Simulation summary

| Crystal | Space group | System | Functional | Result |
|---|---|---|---|---|
| Ca2LaCu4Si4 | C2/m | - | PBEsol | density of states within about 0.4 eV of the Fermi level 0.458 states/eV per atom |
| Ba2Zn4AlSn3 | P-4m2 | neutral Sn vacancy defect (Vac_Sn) (4-fold site), cell size N_atoms = 30 | HSE06 | density of states within about 0.4 eV of the Fermi level 0.276 states/eV per atom |
| AuCu6In | P-6m2 | neutral Cu vacancy defect (Vac_Cu) (site 1 of 2), cell size N_atoms = 24 | AM05 | density of states within about 0.4 eV of the Fermi level 0.288 states/eV per atom |
| ZrSn3S7Te | P3m1 | - | HSEsol | density of states within about 0.4 eV of the Fermi level 0.143 states/eV per atom |
| YMnPt6 | P4/mmm | Zn substituting for Pt (next to 4 Mn and 8 Pt), 1 in 24 | r2SCAN | density of states within about 0.4 eV of the Fermi level 0.619 states/eV per atom; spin polarisation near the Fermi level 6.68 %; largest spin moment on one atom 4.216 μB |
| Zr2NiSi2 | C2/m | Ge atom occupying a Si lattice site (Ge_Si) (4-fold site), 1 out of 12 | r2SCAN | density of states within about 0.4 eV of the Fermi level 0.510 states/eV per atom |
| ScIrRh6 | Fm-3m | neutral Ir-on-Rh antisite, 32-atom cell | r2SCAN | density of states within about 0.4 eV of the Fermi level 0.847 states/eV per atom |
| Ba2Sr8Mg | C2/m | - | r2SCAN | density of states within about 0.4 eV of the Fermi level 1.354 states/eV per atom |
| Hf2W2C3Si | P63/mmc | P substituting for C (next to 6 W), 16.7% P | LDA | density of states within about 0.4 eV of the Fermi level 0.378 states/eV per atom |
| TiPd12Sn3 | P4/mmm | - | optB88-vdW | density of states within about 0.4 eV of the Fermi level 0.327 states/eV per atom |
| PtCu3 | Pm-3m | Ca atom occupying a Cu lattice site (Ca_Cu), 1 out of 24 | r2SCAN | density of states within about 0.4 eV of the Fermi level 0.354 states/eV per atom |
| AgCu2TiS4 | I-42m | Se atom occupying a S lattice site (Se_S), 1 out of 16 | PBEsol | density of states within about 0.4 eV of the Fermi level 0.615 states/eV per atom |
| Pd3Bi2MnO8 | P-1 | Cd atom occupying a Bi lattice site (Cd_Bi), 1 out of 4 | r2SCAN | density of states within about 0.4 eV of the Fermi level 0.081 states/eV per atom; spin polarisation near the Fermi level 1.26 %; net spin moment of the cell 5.862 μB; largest spin moment on one atom 2.663 μB |
| Ta2MnFe | P4/mmm | - | BEEF-vdW | density of states within about 0.4 eV of the Fermi level 0.661 states/eV per atom; spin polarisation near the Fermi level 44.68 %; largest spin moment on one atom 1.079 μB |
| hexagonal NbB2 | - | Pt atom occupying a Nb lattice site (Pt_Nb), 1 out of 8 | vdW-DF-C09 | density of states within about 0.4 eV of the Fermi level 0.310 states/eV per atom |
| Sc3Te2S2 | P-1 | Br atom occupying a S lattice site (Br_S), 1 out of 10 | HSE06 | density of states within about 0.4 eV of the Fermi level 0.290 states/eV per atom |